Computed values

zinc blende InP [F-43m], Mg(In)-P(In), charge 0, C1 symmetry, local vibrational mode: the 3rd highest of 12 found about its light atoms by r²SCAN (remark: further local modes may be missing; less sure, as it changed much with one k-point; may lie within the host's longitudinal optical band) -> harmonic wavenumber shift Δν̃ of the ²⁶Mg-labelled defect relative to the ²⁴Mg defect -1.6 cm-1
diamond cubic Si [Fd-3m], Se(Si)-Cl(i), charge 0, Cs symmetry, local vibrational mode: the only one, mainly a stretch of Si-Cl by r²SCAN (remark: a nearby empty level may soften the modes too much) -> ³⁵Cl→³⁷Cl isotope shift of the harmonic frequency at the defect's Cl -6.7 cm-1, Δω_harm (²⁸Si→³⁰Si, one Si at 2.05 Å from defect Cl) -7.9 cm-1
orthorhombic HfO2 [Pca21], Mg(Hf)-N(O), charge +2, at a 3-fold site of O, C1 symmetry, local vibrational mode: the 2nd highest of 2, an asymmetric O-N-O stretch by r²SCAN (remark: its lab check passed, but had no case like this) -> isotopic shift in harmonic frequency on replacing the defect's ¹⁴N with ¹⁵N -18.1 cm-1
zinc-blende ZnSe [F-43m], Li on Zn's site next to Li on Zn's site, charge 0, Cs symmetry, local vibrational mode: the 3rd highest of 4 by r²SCAN -> harmonic LVM isotope shift, ⁶Li substituted for ⁷Li at both of the defect's Li atoms 32.3 cm-1